First-principles data

Within PET-MAD (a learned potential), a (11-23) GB in Ru (configuration 2) with interstitial O at site 1 is found to have a segregation energy normalized by the number of defects of -1.42 eV, a grain boundary energy (GBE) of 0.982 J m⁻² and a volume expansion per unit boundary area of 0.482 angstrom.
Within PET-MAD (a learned potential, unrelaxed), P substituting for Ge in plane 5 (site 8, 1 Ge and 3 Si neighbors) at the a-Ti0.50(Si,Ge)0.50/Si0.5Ge0.5 interface, wide sample 3 is found to have a ΔE_seg (bulk reference) of -0.0843 eV.
the B-doped Co Σ19(331) grain boundary (large-volume substitutional site) was studied in PET-OMATPES (a learned potential, grain ang: 16, relaxed ang: 12), where its segregation energy normalized by the number of defects equals -1.06 eV, its grain boundary energy (GBE) equals 0.112 J m⁻² and its volume expansion per unit boundary area equals 0.595 angstrom.
O* on the Ir(111)-supported Rh monolayer with +2% applied strain was studied in r2SCAN (our DFT code, four layers), where its O chemisorption energy at 1/4 ML equals -2.23 eV, its differential O adsorption energy from 1/4 to 1/2 ML equals -1.85 eV and its adsorption energy E_ads of the O added between 1/2 and 1 ML equals -1.35 eV.
O* on the Pt(111)-supported Re monolayer with +3% applied strain was studied in r2SCAN (VASP, four layers), where its O chemisorption energy at 1/4 ML equals -3.96 eV, its work function at 1/4 ML relative to the clean surface equals -0.23 eV and its perpendicular O–substrate stretch at θ = 1/4 ML equals 473 cm-1.
Within RPA (GPAW), an oxygen adlayer on a Ni(111) slab strained by +2% is found to have an O chemisorption energy at 1/4 ML of -1.94 eV and a differential O adsorption energy from 1/4 to 1/2 ML of -1.10 eV.
an oxygen adlayer on a Fe(110) slab strained by -4% was studied in BEEF-vdW (Quantum ESPRESSO), where its O chemisorption energy at 1/4 ML equals -3.22 eV, its differential O adsorption energy from 1/4 to 1/2 ML equals -1.92 eV, its adsorption energy E_ads of the O added between 1/2 and 1 ML equals -1.08 eV and its work function at 1/4 ML relative to the clean surface equals 0.43 eV.
a Σ3 twist (110) grain boundary in Mo with C in hole 2 and its tight atom taken out was studied in PET-MAD (a learned potential), where its segregation energy normalized by the number of defects equals -0.564 eV and its volume expansion per unit boundary area equals 0.597 angstrom.
Within r2SCAN (VASP, relaxed), C in a void of the film (site 1, with no as neighbours) at a contact of amorphous Ti0.33Si0.67 on Si, sample 4 is found to have a ΔE_seg (bulk reference) of 0.868 eV, an n-SBH change of -0.0968 eV and a ΔV on dopant incorporation of -4.26 Å^3.
the Si(110)/SiO2 interfacial Ge hop (model D, path CH2–Si⁴⁺–CH2 around site 6, CH2 in place of O, θ(Si–O–Si) = 127°, 123°) was studied in PET-MAD (a learned potential), where its reaction energy ΔE for the diffusion step equals -0.719 eV and its activation energy for migration equals 0.381 eV.
Within PET-MAD (a learned potential), the monolayer Al/Rh(111) surface with adsorbed oxygen is found to have an O chemisorption energy at 1/4 ML of -5.11 eV, a differential O adsorption energy from 1/4 to 1/2 ML of -5.57 eV, an adsorption energy E_ads of the O added between 1/2 and 1 ML of -5.99 eV and a perpendicular O–substrate stretch at θ = 1/4 ML of 480 cm-1.
Within CCSD(T) (PySCF, jul-cc-pV(D+d)Z), the insertion of In(SH) into H3Si-SiH3 is found to have an insertion barrier height of 179.27 kJ mol⁻¹, a net energy change from reactants to products of 2.02 kJ mol⁻¹ and a S–T splitting of the inserting fragment of 258.51 kJ mol⁻¹.
Within PET-MAD (a learned potential), the S-doped Cu Σ11(113) grain boundary with one loose-site substitution per 2-fold cell is found to have a segregation energy normalized by the number of defects of -0.118 eV and a volume expansion per unit boundary area of 0.835 angstrom.
Within PET-MAD (a learned potential), carbon diffusion via Si⁰–Si²⁺–O at the -6.0% strained Si(001)/SiO2 interface (model A, entry 55, d(Si–Si) = 2.37 Å, ∠Si–O–Si = 148°) is found to have a reaction energy ΔE for the diffusion step of 1.87 eV and an activation energy for migration of 3.13 eV.
Within the mean of r2SCAN and BEEF-vdW, the monolayer Al/Re(0001) surface with adsorbed oxygen is found to have an O chemisorption energy at 1/4 ML of -4.58 eV, a differential O adsorption energy from 1/4 to 1/2 ML of -4.27 eV, an adsorption energy E_ads of the O added between 1/2 and 1 ML of -4.75 eV, a perpendicular O–substrate stretch at θ = 1/4 ML of 473 cm-1 and an energy cost of switching the first and second atomic layers with O on the surface of 1.1 eV per atom.
a Σ5(210) boundary in copper with S occupying interstice 1 and O occupying interstice 2 was studied in PET-MAD (a learned potential), where its segregation energy normalized by the number of defects equals -0.957 eV, its grain boundary energy (GBE) equals -1.18 J m⁻² and its volume expansion per unit boundary area equals 2.80 angstrom.